{"compound": "Mo2Zr2C3", "space_group": "No. 2", "method": "HISS", "density of states within about 0.4 eV of the Fermi level [states/eV per atom]": 0.343}
{"compound": "InGa3P3As", "space_group": "Amm2", "system": "neutral H interstitial, 32-atom cell, from the pure elements", "method": "GGA-PBEsol", "formation energy [eV]": 1.64}
{"compound": "Mo2TiWSe8", "space_group": "No. 44", "method": "DFT-LDA", "density of states within about 0.4 eV of the Fermi level [states/eV per atom]": 0.352}
{"compound": "La2AgP2O", "space_group": "C2/m", "system": "(110) surface, 8.0 Å film", "method": "HISS+SOC", "electron affinity [eV]": 2.15}
{"compound": "MgScRhPt", "space_group": "F-43m", "system": "(110) surface, 8.9 Å film", "method": "r²SCAN", "remark": "doubtful", "density of states within about 0.2 eV of the Fermi level [states/eV per atom]": 0.354}
{"compound": "Po2Bi2S", "space_group": "R-3m", "system": "sheet, 2 layers", "method": "r2SCAN+D3(BJ)", "cleavage energy [J/m2]": 0.36}
{"compound": "K2CaSn2S4", "space_group": "C2/m", "system": "neutral S vacancy (5-fold site), 27-atom cell, from the pure elements", "method": "r²SCAN", "formation energy [eV]": 2.95}
{"compound": "W3NbTa2", "space_group": "No. 12", "system": "Mo_Ta (site 2 of 3), 1-in-12 replacement", "method": "rMS-RPBEl", "remark": "doubtful: it includes the strain energy of another functional's geometry", "substitution energy [eV]": -0.08}
{"compound": "AlGaBaTe4", "system": "(100) slab, around 8 Å in thickness, indices relative to the ordered structure's axes, outermost Te exchanged for Se", "method": "DFT-LDA", "ionization energy [eV]": 5.69}
{"compound": "In3AsSb2", "space_group": "Cmc21", "system": "(010) surface, 9.3 Å film", "method": "PET-OMat-S (machine-learned potential)", "surface energy [J/m2]": 0.21}
{"compound": "Ga4PAs2Sb", "space_group": "Pm", "system": "neutral Sb-on-As antisite (site 1 of 2), 32-atom cell", "method": "HSE", "calculated widest gap near the Fermi level [eV]": 0.650, "calculated gap between filled and empty levels [eV]": 0.650}
{"compound": "(11-20) Cu5Ag2 surface", "space_group": "No. 166", "system": "6.7 Å thick film", "method": "EV93", "remark": "doubtful", "density of states within about 0.2 eV of the Fermi level [states/eV per atom]": 0.331}
{"compound": "ZnRh2B", "space_group": "No. 63", "method": "PET-OMat-S (machine-learned potential)", "volume [Å³/atom]": 12.2}
{"compound": "Ga5P3Se3", "space_group": "Pm", "method": "r²SCAN", "lattice constant a [Å]": 3.858, "lattice constant b [Å]": 11.58, "lattice constant c [Å]": 5.511}
{"compound": "Ir2CoNi", "space_group": "I-4m2", "method": "PBEsol+DMFT", "largest lasting moment of a d shell in the paramagnet [μB]": 0.386, "largest instantaneous moment of a d shell [μB]": 1.529, "mass enhancement of the quasiparticles": 1.405}
{"compound": "(100) Pd3S surface", "space_group": "No. 63", "system": "7.3 Å thick film", "method": "r2SCAN+SOC", "remark": "doubtful: it includes the strain energy of another functional's geometry", "surface energy [J/m2]": 1.36}
{"compound": "monoclinic ZrO2", "space_group": "P21/c", "system": "(110) surface, 10.9 Å film", "method": "optB88-vdW", "remark": "doubtful: it includes the strain energy of another functional's geometry", "surface energy [J/m2]": 1.60, "experiment": "ZrO2 (monoclinic, P21/c): mean surface energy 1.9 J/m² (surface enthalpy, derived from calorimetric data)"}
{"compound": "AuBa2Se", "space_group": "No. 63", "system": "I_Se, 1-in-8 replacement", "method": "HSE", "density of states within about 0.4 eV of the Fermi level [states/eV per atom]": 0.557}
{"compound": "Zn4Au3Rh2", "space_group": "No. 164", "method": "r²SCAN", "density of states within about 0.2 eV of the Fermi level [states/eV per atom]": 0.246}
{"compound": "Pd2RbCs3H8", "space_group": "No. 81", "method": "HSE", "mean electron effective mass [m_e]": 1.08}
{"compound": "Zr4CS", "space_group": "No. 10", "method": "r²SCAN", "elastic Debye temperature [K]": 403.8}
{"compound": "(001) SmRbC2O6 surface", "space_group": "No. 15", "system": "6.7 Å thick film", "method": "HISS", "largest spin moment on one atom [μB]": 4.893}
{"compound": "Mg3Zr4", "space_group": "I4/mmm", "system": "(101) surface, 9.1 Å film", "method": "DFT-LDA", "remark": "doubtful: it includes the strain energy of another functional's geometry", "surface energy [J/m2]": 1.57}
{"compound": "PbThI6", "space_group": "No. 163", "system": "Cl_I, 1-in-24 replacement", "method": "SevenNet-0 (machine-learned potential)", "substitution energy [eV]": -0.90}
{"compound": "In2Au4Sb", "space_group": "No. 166", "method": "GGA-PBEsol", "density of states within about 0.2 eV of the Fermi level [states/eV per atom]": 0.402}
{"compound": "Hf2Ti3C2N3", "space_group": "No. 166", "method": "GGA-PBEsol", "density of states within about 0.4 eV of the Fermi level [states/eV per atom]": 0.313}
{"compound": "Ni7Ir", "space_group": "No. 225", "method": "r²SCAN", "lattice constant a [Å]": 7.088}
{"compound": "Ti4HfN4", "space_group": "No. 87", "system": "neutral Va_Ti, 36 atoms per supercell", "method": "HISS", "density of states within about 0.4 eV of the Fermi level [states/eV per atom]": 0.294}
{"compound": "Sc2Ga5Al", "space_group": "Pbam", "system": "neutral Sc vacancy, 32-atom cell, from the pure elements", "method": "HSE", "remark": "doubtful: it includes the strain energy of another functional's geometry", "formation energy [eV]": 2.14}
{"compound": "Sr2CuFeO3S", "space_group": "P4/nmm", "system": "(100) surface, 3.8 Å film", "method": "PBEsol+SOC", "remark": "doubtful: it includes the strain energy of another functional's geometry", "surface energy [J/m2]": 0.80}
{"compound": "Sr3Ca4", "space_group": "I4/mmm", "system": "neutral Ca vacancy (next to 8 Ca and 6 Sr), 35-atom cell", "method": "HSE", "density of states within about 0.4 eV of the Fermi level [states/eV per atom]": 1.074}
{"compound": "AlCu3", "space_group": "No. 194", "system": "neutral H_i, 24 atoms per supercell", "method": "AM05", "density of states within about 0.4 eV of the Fermi level [states/eV per atom]": 0.288}